## gaseous Zn(allyl)⁻, singlet, anion of: (allyl)zinc
ωB97X-D3(BJ) results
zero-point energy EZP: 1.826 eV

## β-Si3N4(0001) (NH2: 6.0 nm⁻², NH: 6.0 nm⁻²), band of the rock of NH2 bonded to Si (the 2nd highest in wavenumber of 3 such; one mode per cell) at the reacting site after the step N-H* + Hf(NMe2)4 → N-Hf(NMe2)3* + HNMe2, supercell cross-section 1.5 nm²
PBEsol results
remark: not checked against measurements; the product may have lower forms; less sure, as it couples to atoms that were held; rough, from few k-points
integrated IR absorption intensity per cell, summed over both in-plane polarisations: 0.3 km/mol

## polar orthorhombic (Pca21) ZrO2 with Si on 3.12% of the cation sites, stress-free, one quasi-random Zr31SiO64 cell, single domain, axis 1 the long one and 3 along the polarization as counted from fluorite
r2SCAN results
remark: not checked against measurements
piezoelectric charge coefficient (d33): -2.3 pm/V
piezoelectric charge coefficient (d31): -5.5 pm/V
piezoelectric charge coefficient (d32): -2.8 pm/V
piezoelectric charge coefficient (d15): -7.1 pm/V
piezoelectric charge coefficient (d24): 11.0 pm/V
effective thin-film piezoelectric constant d33,f, clamped in plane, along c: -4.51 pm/V

## decomposition of surface-bound Nb(CH2)(CH3)2Cl2 to surface-bound Nb(CH3)2Cl2 and CH2 on silicon-terminated NbSi2(10-12)
harmonic transition-state theory on RPBE//rev-vdW-DF2 results
remark: a bond is so stretched that an adsorbate may be little more than its pieces; the barrier may be far too high, as the path may not begin at the reactant's lowest pose
base-10 logarithm of the forward reaction rate constant in s⁻¹ at 200 °C: -2.3
base-10 logarithm of the forward reaction rate constant in s⁻¹ at 300 °C: 0.3
base-10 logarithm of the forward reaction rate constant in s⁻¹ at 400 °C: 2.2

## hcp Ru(10-10) substrate with a thin melt-and-quench RuO2 coating, 92 Å² surface cell, slab cut so its surface layer lies 0.78 Å above the subsurface layer, covered by 42 atoms per nm², mean of 2 samples
r2SCAN results
remark: not checked against measurements; a learned potential made the layer
share of surface-reflected electrons that conserve k∥: 0.35
R_inter (fraction of electrons reflected into another band): 0.58

## B–Bi pair (neutral atoms, isolated), lowest state found, classical two-body scattering using the repulsive portion of V(R), COM collision energy
scalar-relativistic MP2 results
remark: not checked against measurements
transport cross section at 100 eV: 2.93 Å²
transport cross section at 300 eV: 1.68 Å²
transport cross section at 1000 eV: 0.814 Å²

## a-SiO2 slab with 4.1 surface OH per nm², reaction [C2H3O2]* + Ru(acac)2(CO)2 → [C2H3O2]Ru(acac)2(CO)* + CO (Ru(acac)2(CO)2 = bis(acetylacetonato)dicarbonylruthenium) at a full inhibitor layer of acetic acid (bound by AcOH + OH* → C2H3O2* + H2O; 3.4 per nm²), less one molecule per cell,, simulation cell cross-section 1.45 nm²
r2SCAN+rVV10 results
remark: an unconfirmed saddle; one patch of a glass that a learned potential made; the slab has a lower form
reacting Ru–O bond distance at the saddle point: 2.10 Å
reacting Ru–C bond distance at the saddle point: 2.49 Å

## InGaZnO4 (space group P2/m), interstitial N, Ga and Zn ordered in rows, charge 0, C1 but nearly Cs symmetry, atom: the defect's N, with 1 O, 1 Ga and 1 In as neighbours
r2SCAN results
largest principal self-force constant with all other atoms frozen: 39.4 eV/Å²
second-largest eigenvalue of the single-atom Hessian (all other atoms frozen): 25.7 eV/Å²
self-force constant along the softest principal axis with the rest of the lattice frozen: 3.89 eV/Å²

## the reaction Co(CO)2(NO)* → Co(CO)(NO)* + CO* on Co/Si-terminated CoSi(100)
harmonic transition-state theory on r2SCAN+rVV10//rev-vdW-DF2 results
remark: the same calculation in rev-vdW-DF2 missed its lab check on barriers; the slab's lower magnetic state isn't used
base-10 logarithm of the forward reaction rate constant in s⁻¹ at 200 °C: 12.0
base-10 logarithm of the forward reaction rate constant in s⁻¹ at 300 °C: 12.1
base-10 logarithm of the forward reaction rate constant in s⁻¹ at 400 °C: 12.3
log10(k_rev/s⁻¹) at 300 °C, per site at unit coverages: 6.8

## (3 NH2 + 1 NH3) per 4 top Al atoms on AlN(0001), butanethiol adsorbed, simulation cell cross-section 1.00 nm²
ωB97M-V//r2SCAN+rVV10 results
remark: not checked against measurements; the polar slab has an unscreened field
E_ads of the molecule (negative = bound): -0.57 eV

## c-silicon, interstitial Au (Au_{i}), charge 0, spin 1/2, about Td symmetry, nucleus: Si with 4 Si at 2.35 to 2.36 Å, 4.55 Å from the atom with the most spin, mean of 12 alike
r2SCAN on HSE06 geometries results
remark: this charge is never the stable one; probably depends on the cell's size; the isotropic part lacks core polarization
A_iso(²⁹Si): -2.00 MHz
anisotropic part b of the silicon-29 hyperfine interaction (where A∥ = a + 2b): -0.96 MHz

## pristine Mo(110), reaction Mo(CO)6 → Mo(CO)6* (between the inhibitors) at a full inhibitor layer of trimethylamine (bound by NMe3 → C3H8N* + ½ H2; 3.3 per nm²), simulation cell cross-section 1.54 nm²
optB88-vdW//r2SCAN+rVV10 results
remark: not checked against measurements
ΔEr for forming the adsorbed products from the non-interacting reactants: -1.98 eV

## fluorinated α-Al2O3(0001) with 15.3 F/nm², ligand transfer F* + Zn(CH3)2 → CH3* + ZnF(CH3), which hands CH3 to a top Al atom (originally bonded to 3 O and 3 F), 1.37 nm^2 surface supercell
ωB97M-V//r2SCAN+rVV10 results
remark: not checked against measurements
E_ads before reaction (negative = bound): -0.30 eV
energy of the separated products relative to the separated reactants, in the most stable surface configuration found: 1.80 eV

## wet-etch step in which HF in water breaks the Si-Cl bond of SiCl3-Cl, explicit solvation by 3 further H2O, 1 mol dm⁻³ etchant, by an associative mechanism
DLPNO-CCSD(T)/CBS//B3LYP-D4 plus ωB97M-V/SMD solvation results
remark: this method missed its lab check
relative Gibbs energy of the pre-reactive complex (25 °C, separated reactants as zero): 36.3 kJ/mol
first transition-state Gibbs energy referenced to infinitely separated reactants (silicon–fluorine bond formation and 2 hydrogen transfers, 25 °C): 68.9 kJ/mol
ΔGIM relative to the sum of the isolated reactants (adduct intermediate, T = 25 °C): 7.6 kJ/mol
Gibbs free energy change ΔG on going from the separated reactants to the second TS (Si–Cl scission) at 25 °C: 22.5 kJ/mol
ΔG(separated reactants → product complex) at 25 °C: -0.5 kJ/mol

## the gas-phase ion-pair formation e⁻ + Zr(MeCp)2Me → Zr(MeCp)Me⁺ + MeCp⁻ + e⁻
ωB97M-V//ωB97X-D3(BJ) results
remark: not checked against measurements
0 K thermochemical limit for the reaction: 8.76 eV

## Pt (platinum) (space group #225), {100}-microfaceted close-packed step (A step) on the (111) surface, vicinal (557), 13.6 Å terraces, step height 1 ML, no reconstruction, Pt site with CN = 7 for r_cut = 3.32 Å
PBEsol results
z − z_bulk (z along the outward normal of the vicinal surface): -0.18 Å
mean signed deviation of bond lengths from their bulk values: -2.1 %
occupied d-band center relative to the Fermi level: -2.59 eV